1. AgLi3H4Se2S2 [#3], 2/2 superlattice: PBEsol hole effective mass (harmonic mean over directions) 1.374 m₀
2. BiZnCaH [#156]: r2SCAN hole effective mass (harmonic mean over directions) 0.111 m₀
3. Cs3RbSn4Bi2Sb2 [Cm], 1 + 1 superlattice: r2SCAN (remark: doubtful: the gap is so narrow that the bands may be inverted) hole effective mass (harmonic mean over directions) 0.225 m₀
4. MgSrPH [#187]: TASK (remark: doubtful: the cell's symmetry or starting geometry may have kept it from a lower structure) hole effective mass (harmonic mean over directions) 0.490 m₀
5. Mg2SnGeO6 [C2/m], 1 + 1 superlattice: MS0 (remark: doubtful) hole effective mass (harmonic mean over directions) 2.153 m₀
6. AgCuAlGaSe2Te2 [C2], 1 + 1 superlattice: PBEsol hole effective mass (harmonic mean over directions) 0.173 m₀
7. LaSrNO [#160]: PBEsol hole effective mass (harmonic mean over directions) 1.530 m₀
8. GeAsSe [#12]: r2SCAN+D3(BJ) hole effective mass (harmonic mean over directions) 0.420 m₀
9. Si2Ge2N4SO [#8], 2/2 superlattice: PBEsol hole effective mass (harmonic mean over directions) 1.815 m₀
10. MgCaRbCsSb2 [#25], 1/1 superlattice: revTPSS (remark: doubtful) hole effective mass (harmonic mean over directions) 0.819 m₀
11. CdSiAsP [#24], 1/1 superlattice: LMBJ hole effective mass (harmonic mean over directions) 0.323 m₀
12. Sn4Pb2S4TeSe [#8], 2/2 superlattice: r2SCAN hole effective mass (harmonic mean over directions) 0.360 m₀
13. Cu3KRbCsAsP [#160], 2/2 superlattice: LDA hole effective mass (harmonic mean over directions) 1.119 m₀
14. BiSr2Br [#166]: r2SCAN hole effective mass (harmonic mean over directions) 0.410 m₀
15. SiGeO4 [#82], 3/3 superlattice: MS0 hole effective mass (harmonic mean over directions) 4.693 m₀
16. BiYO4 [#15]: r2SCAN hole effective mass (harmonic mean over directions) 3.306 m₀
17. SnSe2 [I-42d]: HSE06 hole effective mass (harmonic mean over directions) 0.565 m₀
18. LuHBr2 [#194]: LDA hole effective mass (harmonic mean over directions) 1.139 m₀
19. ScCsO2 [#166]: r2SCAN hole effective mass (harmonic mean over directions) 1.113 m₀, G_VRH 57.57 GPa, Hill-averaged Young's modulus 145.4 GPa, stiffness matrix element C11 224.8 GPa, stiffness matrix element C12 69.86 GPa, stiffness matrix element C13 32.46 GPa
20. IrNbSi [#216]: PBEsol (remark: doubtful) hole effective mass (harmonic mean over directions) 0.377 m₀
21. Cu3KCs2AsP [#160]: PBEsol hole effective mass (harmonic mean over directions) 1.296 m₀
22. MgSr3Se2S2 [#99], 4/4 superlattice: GLLB-SC hole effective mass (harmonic mean over directions) 0.697 m₀
23. CsRbZn2Sb2 [P-3m1]: r2SCAN hole effective mass (harmonic mean over directions) 0.116 m₀
24. ZnSiSbAs [#24], 1/1 superlattice: PBEsol (remark: doubtful: the gap is so narrow that the bands may be inverted) hole effective mass (harmonic mean over directions) 0.089 m₀